{"formula": "Sr2IrZnC", "sg": "P4/mmm", "xc": "MS0", "DOS within ~0.2 eV of EF [states/eV per atom]": 0.469}
{"formula": "BaYAu2", "sg": "P4/mmm", "xc": "DFT (r2SCAN)", "remark": "doubtful", "DOS within ~0.2 eV of EF [states/eV per atom]": 0.767}
{"formula": "Pt2Pd3", "sg": "I4/mmm", "case": "+0.5% isotropic strain within the (110) plane", "xc": "DFT-PBEsol", "DOS within ~0.2 eV of EF [states/eV per atom]": 1.908, "total energy per atom referenced to zero strain [meV atom⁻¹]": 0.457, "average in-plane stress (tensile positive) [GPa]": 0.952}
{"formula": "Pt3Zn", "sg": "Cmmm", "xc": "hybrid DFT (HSE06)", "DOS within ~0.2 eV of EF [states/eV per atom]": 0.582, "⟨vF⟩ [10⁵ m/s]": 6.020}
{"formula": "YTaN2", "sg": "P63/mmc", "xc": "DFT (r2SCAN)", "DOS within ~0.2 eV of EF [states/eV per atom]": 0.023}
{"formula": "NbAs", "sg": "R3m", "xc": "DFT-PBEsol", "DOS within ~0.2 eV of EF [states/eV per atom]": 0.541, "⟨vF⟩ [10⁵ m/s]": 3.096, "free-carrier plasma energy averaged over all directions [eV]": 3.493, "intraband plasma frequency ωp (E ∥ ab) [eV]": 4.022, "Drude plasma energy ħω_p along the c axis [eV]": 2.062, "direction-averaged resistivity scaling figure of merit (ρ0λ) [10⁻¹⁶ Ω m²]": 16.31}
{"formula": "FeMn4", "sg": "I4/m", "xc": "TM", "remark": "not the ground state; doubtful", "DOS within ~0.2 eV of EF [states/eV per atom]": 1.549}
{"formula": "Zr3In", "sg": "P63/mmc", "xc": "hybrid DFT (HSE06)", "DOS within ~0.2 eV of EF [states/eV per atom]": 0.591, "polycrystalline shear modulus in the Voigt-Reuss-Hill approximation [GPa]": 49.42, "E_VRH [GPa]": 127.7, "C11 [GPa]": 162.4, "C12 [GPa]": 79.02, "C13 [GPa]": 58.23}